Computed values

crystal & space group & system & functional & remark & result & measured \\
\hline
Ti3B4 & Immm & - & SG4 & - & volume per atom 9.5 Å^3/atom & - \\
Al2Ni & #63 & - & BEEF-vdW & - & volume per atom 13.5 Å^3/atom & - \\
Sn2PtAuPd & #156 & - & r²SCAN+rVV10 & - & formation energy from the elements -0.36 eV per atom & - \\
BeCN2 & #119 & (001) biaxial strain, ε = +4.5% & PET-OMat-S (machine-learned potential) & - & volume per atom 10.3 Å^3/atom & - \\
InAu3 & #139 & - & PBEsol & - & lowest optical-branch frequency at the BZ center (negative for an imaginary mode) 46.04 cm^-1 & - \\
Ge3Si2 & #44 & - & TASK & - & theoretical bandgap energy 0.84 eV & Si0.4Ge0.6 (alloy, amorphous): optical gap 1.53 eV (film, hydrogenated (about 10 at.% H), E04 gap (absorption 10^4 cm-1), photothermal deflection spectroscopy) \\
Ni3In & P63/mmc & - & PBEsol+DMFT & - & largest long-lived d-shell local moment in the paramagnetic state 0.183 Bohr magnetons; maximum instantaneous local moment of a d shell 1.003 Bohr magnetons; mass enhancement m*/m 1.869 & - \\
Ni2RhCo3Al2 & #69 & - & r2SCAN & doubtful: the cell isn't fully relaxed & volume per atom 11.8 Å^3/atom & - \\
SnSi2 & I-4m2 & +2% biaxial strain in the (001) plane & B3LYP & - & theoretical direct band gap 1.347 eV & - \\
AgN2Te & #2 & - & r²SCAN+D3(BJ) & - & calculated density 4.196 g/cm3; mean nearest-neighbor separation 1.880 Å; lattice parameter a 4.006 Å; cell length b 5.230 Å; lattice parameter c 10.25 Å; Ag–neighbour distance averaged over the 2 closest atoms 2.676 Å & - \\
YVO4 & I41/amd & - & r2SCAN & - & formation energy from the elements -3.34 eV per atom & - \\
ZrRh2Cu & P4/mmm & - & HSE06 & - & formation energy from the elements -0.78 eV per atom & - \\
wurtzite boron monophosphide & #186 & -1.2% [0001] uniaxial strain & PBEsol & - & strain energy Es 2.449 meV per atom; axial stress under uniaxial loading (tensile positive) -5.722 GPa & - \\
Ag2PbSe2 & #164 & - & vdW-DF-C09 & - & formation energy from the elements -0.20 eV per atom & - \\
MgZn2Ga2O6 & R3m & - & SevenNet-l3i5 (machine-learned potential) & without LO-TO splitting & highest optical phonon frequency at Γ 615 cm^-1 & - \\
Y2ScInN4 & P4mm & - & TASK & - & reciprocal of the direction-averaged inverse hole effective mass 0.420 m0 & - \\